Computed values

According to r2SCAN-D4//ωB97X-D3(BJ), gaseous AsPhCl2 (name: dichloro(phenyl)arsine) (remark: not checked against measurements) has a first vertical ionization energy of 9.16 eV, an adiabatic ionization energy of 8.77 eV, a VEA of 0.41 eV, an adiabatic EA of 1.69 eV and a vertical detachment energy of the anion of 3.38 eV.
According to B2GP-PLYP-D3(BJ)//ωB97X-D3(BJ), gaseous AlH(NMe2)2 (name: bis(dimethylamido)hydridoaluminium) has a first vertical ionization energy of 7.87 eV.
According to r2SCAN-D4//ωB97X-D3(BJ), gaseous GeH (name: germylidyne radical) (remark: not checked against measurements) has a first vertical ionization energy of 7.99 eV, an adiabatic ionization energy of 7.99 eV, a VEA of 1.33 eV, an adiabatic EA of 1.35 eV and a vertical detachment energy of the anion of 1.34 eV.
At the ωB97M-V//ωB97X-D3(BJ) level, gaseous Nb(NH2) (name: amidoniobium) (remark: not checked against measurements) shows a first vertical ionization energy of 6.47 eV, an adiabatic ionization energy of 6.45 eV, a VEA of 0.55 eV, an adiabatic EA of 0.58 eV and a vertical detachment energy of the anion of 0.58 eV.
According to CCSD(T)//ωB97X-D3(BJ), gaseous ZrOF (name: fluorooxozirconium) (remark: not checked against measurements) has a first vertical ionization energy of 7.20 eV, an adiabatic ionization energy of 7.16 eV, a VEA of 1.64 eV, an adiabatic EA of 1.70 eV and a vertical detachment energy of the anion of 1.72 eV.
At the PBE0-D3(BJ)//ωB97X-D3(BJ) level, gaseous GeCl2(C2H4) (name: dichloro(ethylene)germanium) (remark: not checked against measurements) shows a first vertical ionization energy of 9.40 eV, an adiabatic ionization energy of 8.73 eV, a VEA of 0.49 eV, an adiabatic EA of 1.48 eV and a vertical detachment energy of the anion of 2.59 eV.
According to PBE0-D3(BJ)//ωB97X-D3(BJ), gaseous ZnO (name: zinc monoxide) (remark: not checked against measurements; not a one-electron transition, so may not be a spectrum's first strong band; the neutral has a lower form) has a first vertical ionization energy of 8.98 eV.
According to B2GP-PLYP-D3(BJ)//ωB97X-D3(BJ), gaseous Ca(OH) (name: hydroxocalcium) (remark: not checked against measurements) has a first vertical ionization energy of 5.57 eV, an adiabatic ionization energy of 5.53 eV, a VEA of 0.72 eV, an adiabatic EA of 0.77 eV and a vertical detachment energy of the anion of 0.77 eV.
At the B2GP-PLYP-D3(BJ)//ωB97X-D3(BJ) level, gaseous Ga(allyl)Me (name: (allyl)(methyl)gallium) (remark: not checked against measurements) shows a first vertical ionization energy of 6.82 eV, an adiabatic ionization energy of 5.89 eV, a VEA of 0.83 eV, an adiabatic EA of 1.27 eV and a vertical detachment energy of the anion of 1.58 eV.
At the CCSD(T)//ωB97X-D3(BJ) level, gaseous MoO(NMe2) (name: (dimethylamido)oxomolybdenum) (remark: not checked against measurements) shows a first vertical ionization energy of 7.27 eV, an adiabatic ionization energy of 7.22 eV, a VEA of 0.74 eV, an adiabatic EA of 0.85 eV and a vertical detachment energy of the anion of 0.84 eV.
According to B2GP-PLYP-D3(BJ)//ωB97X-D3(BJ), gaseous OsO3F (name: fluorotrioxoosmium) (remark: not checked against measurements) has a first vertical ionization energy of 9.28 eV, an adiabatic ionization energy of 8.89 eV, a VEA of 2.12 eV and an adiabatic EA of 3.32 eV.
At the ωB97M-V//ωB97X-D3(BJ) level, gaseous Pt(MeCp)Me2 (name: dimethyl(methylcyclopentadienyl)platinum) (remark: not checked against measurements) shows a first vertical ionization energy of 6.98 eV, an adiabatic ionization energy of 6.74 eV, a VEA of 1.17 eV, an adiabatic EA of 1.58 eV and a vertical detachment energy of the anion of 2.25 eV.
At the r2SCAN-D4//ωB97X-D3(BJ) level, gaseous VCl4 (name: vanadium tetrachloride) (remark: not checked against measurements) shows a first vertical ionization energy of 8.86 eV, an adiabatic ionization energy of 8.80 eV, a VEA of 3.09 eV, an adiabatic EA of 3.58 eV and a vertical detachment energy of the anion of 3.89 eV.
According to B2GP-PLYP-D3(BJ)//ωB97X-D3(BJ), gaseous Ru(OAc) (name: (acetato)ruthenium) (remark: not checked against measurements) has a first vertical ionization energy of 7.89 eV, an adiabatic ionization energy of 7.42 eV and an adiabatic EA of 1.00 eV.
According to B2GP-PLYP-D3(BJ)//ωB97X-D3(BJ), gaseous As(SiH3)3 (name: tris(silyl)arsine) (remark: not checked against measurements) has a first vertical ionization energy of 9.27 eV, an adiabatic ionization energy of 8.04 eV, an adiabatic EA of -0.06 eV and a vertical detachment energy of the anion of 1.46 eV.
According to r2SCAN-D4//ωB97X-D3(BJ), gaseous BMeF (name: fluoro(methyl)boron) (remark: not checked against measurements) has a first vertical ionization energy of 8.51 eV, a VEA of -0.07 eV, an adiabatic EA of 0.14 eV and a vertical detachment energy of the anion of 0.40 eV.
At the PBE0-D3(BJ)//ωB97X-D3(BJ) level, gaseous NEt (name: ethylnitrene) (remark: not checked against measurements) shows a first vertical ionization energy of 10.60 eV, an adiabatic ionisation energy to the rearranged cation of 6.89 eV, a VEA of 0.02 eV and a vertical detachment energy of the anion of 0.18 eV.
According to ωB97M-V//ωB97X-D3(BJ), gaseous NbO(OH) (name: hydroxooxoniobium) (remark: not checked against measurements) has a first vertical ionization energy of 7.43 eV and an adiabatic ionization energy of 7.29 eV.
At the B2GP-PLYP-D3(BJ)//ωB97X-D3(BJ) level, gaseous TaF4(OSiMe3) (name: tetrafluoro(trimethylsiloxo)tantalum) (remark: not checked against measurements) shows a first vertical ionization energy of 11.13 eV, an adiabatic ionisation energy to the rearranged cation of 9.61 eV, an adiabatic EA of 0.68 eV and a vertical detachment energy of the anion of 2.08 eV.
At the r2SCAN-D4//ωB97X-D3(BJ) level, gaseous W(OMe)3 (name: trimethoxotungsten) (remark: not checked against measurements) shows a first vertical ionization energy of 6.02 eV, an adiabatic ionization energy of 5.38 eV, an adiabatic EA of 0.28 eV and a vertical detachment energy of the anion of 0.52 eV.
At the r2SCAN-D4//ωB97X-D3(BJ) level, gaseous IrO2(OH)2 (name: dihydroxodioxoiridium) (remark: not checked against measurements) shows a first vertical ionization energy of 9.27 eV, an adiabatic ionization energy of 9.16 eV, a VEA of 1.55 eV and an adiabatic EA of 2.69 eV.
At the B2GP-PLYP-D3(BJ)//ωB97X-D3(BJ) level, gaseous SnH2(OMe2) (name: (dimethyl ether)dihydridotin) (remark: not checked against measurements) shows a first vertical ionization energy of 7.86 eV, an adiabatic ionization energy of 7.27 eV, an EA_ad (anion is a loosely bound fragment complex) of 0.64 eV and a vertical detachment energy of the anion (weakly bound fragments) of 1.31 eV.
At the B2GP-PLYP-D3(BJ)//ωB97X-D3(BJ) level, gaseous HfCl3(NMe2) (name: trichloro(dimethylamido)hafnium) (remark: not checked against measurements) shows a first vertical ionization energy of 9.17 eV, an adiabatic ionization energy of 8.58 eV, an adiabatic EA of 0.50 eV and a vertical detachment energy of the anion of 1.54 eV.
According to ωB97M-V//ωB97X-D3(BJ), gaseous GeMe2(SiH3) (name: dimethyl(silyl)germanium) (remark: not checked against measurements) has a first vertical ionization energy of 7.28 eV, an adiabatic ionization energy of 6.45 eV, a VEA of 0.84 eV, an adiabatic EA of 1.65 eV and a vertical detachment energy of the anion of 2.22 eV.